Simulation summary

electron-induced dipolar dissociation of gaseous AlHFCl into F⁻ and AlHCl⁺ / CCSD(T)//ωB97X-D3(BJ) (remark: not checked against measurements) / thermochemical threshold Eth(0 K) 10.85 eV
bare Cu(111) versus methylated amorphous SiO2 (a model of SiOCH), with 2.8 Si-CH3 and 1.4 OH per nm², initial uptake of dicarbonyl(cyclopentadienyl)(ethyl)ruthenium after the inhibitor bis(dimethylamino)dimethylsilane (100 Pa; a full layer wherever it stays), precursor at 10 Pa / transition-state theory on optB88-vdW//r2SCAN+rVV10 (no better than guessing on published processes) (remark: r2SCAN+rVV10 missed its lab check on sticking probabilities; first steps on ideal surfaces, not a film's selectivity; one patch of a glass that a learned potential made; the limits are for a further step that takes 1 s or no time; the slab may have a lower form; this approach missed its lab check on selectivity; uptake on Cu(111) may be too low) / lower limit of log_10[R_uptake(Cu(111))/R_uptake(SiOCH)] at 150 °C 8.6 / lower limit of log_10[R_uptake(Cu(111))/R_uptake(SiOCH)] at 250 °C 6.0 / lower limit of log_10[R_uptake(Cu(111))/R_uptake(SiOCH)] at 350 °C 3.3 / upper bound on log10 of the uptake-rate ratio, Cu(111) to SiOCH, at 150 °C 13.5 / upper bound on log10 of the uptake-rate ratio, Cu(111) to SiOCH, at 250 °C 10.0 / upper bound on log10 of the uptake-rate ratio, Cu(111) to SiOCH, at 350 °C 8.0
gaseous EtCHO, name: propanal / ωB97M-V//ωB97X-D3(BJ) / contribution of oxygen 2p atomic orbitals to the molecular orbital that loses an electron on vertical ionization 69 % / contribution of carbon 2p atomic orbitals to the molecular orbital that loses an electron on vertical ionization 15 % / contribution of hydrogen 1s atomic orbitals to the molecular orbital that loses an electron on vertical ionization 13 % / r_rms of the orbital vacated on vertical ionisation 1.4 angstrom
beta-Ga2O3 in C2/m, C on O's site, on the O site with 4 Ga neighbours at a mean 2.01 Å, net spin 1 μB at charge -1 and 0 μB at charge -2, in a metastable form at charge -1 / DFT-r2SCAN (remark: this method missed its lab check) / (-/2-) thermodynamic transition level above the valence band edge 2.50 eV / (-/2-) thermodynamic transition level below the conduction band edge 0.52 eV
dissociation of adsorbed Mo((CH3)3CN)(N(CH3)2) into Mo(N(CH3)2)* and (CH3)3CN* on Mo(321) / r2SCAN+rVV10//rev-vdW-DF2 (remark: this method puts whole depositions too far uphill; a ligand is bound by another atom than usual) / surface reaction energy ΔE, each adsorbate in its own cell 0.13 eV
gas-phase reaction SnCl3(NHMe) → SnHCl3 + HN=CH2 / ωB97M(2)//PBE0-D3(BJ) (remark: not checked against measurements) / one-step enthalpy of the transition state relative to the reactants at 298 K 259.2 kJ mol⁻¹
antipolar orthorhombic (Pbca) ZrO2 with Er on 6.25% of the cation sites and compensating vacancies on 1.56% of the O sites, stress-free, one quasi-random Zr30Er2O63 cell / DFT-r2SCAN (remark: not checked against measurements) / energy relative to the polar orthorhombic Pca2_1 phase -5.7 meV per formula unit
the second intermediate in the aqueous cleavage of the Si-O bond of Si(OSi(OH)3)(OH)2-OSi(OH)3 (a cluster model of SiO2) by water, 3 further explicit waters, in pure water, associative path; at this point: adduct / ωB97M-V/SMD//B3LYP-D4 / Si-O Wiberg bond order (bond to the leaving group) 0.31 / IAO charge on the central Si atom 1.89 e / intrinsic atomic orbital (IAO) charge of the departing oxygen -0.85 e
aqueous-phase Si–C scission by HF2⁻ in the Si(OH)3-CH2SiH3 cluster model of SiC or SiCO, 3 added explicit waters, c(etchant) = 1 mol/L, along the associative path / LC-ωPBE-D3(BJ)/SMD//B3LYP-D4 (remark: this method missed its lab check; the change with temperature is unreliable) / log10 of the pseudo-first-order Eyring rate constant per bond in s⁻¹ at 80 °C and 1 mol/L etchant -12.5
zinc-blende InSb in F-43m, cubic, interstitial P atom / r2SCAN+rVV10 with HSE06 band edges + a hydrogenic model with r2SCAN's band mass (remark: an unsure finite-size correction; a lower state may be missing; spin-orbit coupling matters here, and is left out; this method missed its lab check) / (+/0) thermodynamic transition level above the valence band edge 0.36 eV / (+/0) thermodynamic transition level below the conduction band edge 0.00 eV
the reaction (CH3)3CN* → CH3C(CH3)N* + CH3* on N-terminated ε-TaN(10-11) / rev-vdW-DF2 (remark: this method missed its lab check) / activation energy from the adsorbed reactant 1.09 eV
InGaZnO4 (amorphous, low density, 5.24 g/cm³), O atom (of a hydroxyl; neighbours Zn at 1.95 Å (which has 4 O), Zn at 2.07 Å (4 O), In at 2.35 Å (6 O); H at 0.969 Å; 0.97 Å from the defect) at interstitial H (charge +1; as a hydroxyl; nearest metals Zn at 2.4 Å, Zn at 2.5 Å, In at 2.7 Å, Ga at 3.5 Å and In at 3.6 Å) / r2SCAN with a full core hole (remark: such values missed their lab check; a learned potential made the glass) / oxygen K-edge absorption threshold shift ΔE relative to the same atom in the absence of the defect 2.01 eV / O K-edge XAS centroid shift vs. the same atom in the defect-free structure 0.55 eV
NH3 adsorbed on the Cu(111) surface / r2SCAN+rVV10//rev-vdW-DF2 (remark: the same calculation in rev-vdW-DF2 missed its lab check on binding energies) / ΔG of adsorption at 200 °C and a pressure of 10 Pa, harmonic adsorbate model 0.26 eV / ΔG of adsorption at 300 °C and a pressure of 10 Pa, harmonic adsorbate model 0.47 eV / ΔG of adsorption at 400 °C and a pressure of 10 Pa, harmonic adsorbate model 0.68 eV
gaseous CH2FCF2, name: 1,1,2-trifluoroethyl radical / PBE0-D3(BJ)//ωB97X-D3(BJ) / IE_ad 8.33 eV
vapor-phase Rh(NH2)3 splitting into neutral Rh(NH2)2 and NH2 fragments / B2GP-PLYP-D3(BJ)//ωB97X-D3(BJ) (remark: not checked against measurements) / bond dissociation energy D_0 3.05 eV
gaseous TaCl4(O2CH)⁺, doublet, cation of: tetrachloro(formato)tantalum / ωB97X-D3(BJ) / shortest center-to-ligand Ta-Cl distance 2.216 angstrom / longest centre–ligand distance r_max(Ta–Cl) 2.463 angstrom / shortest center-to-ligand Ta-O distance 2.044 angstrom / longest centre–ligand distance r_max(Ta–O) 2.172 angstrom / smallest chlorine–tantalum–chlorine angle 64 deg / widest Cl–Ta–Cl angle 157 deg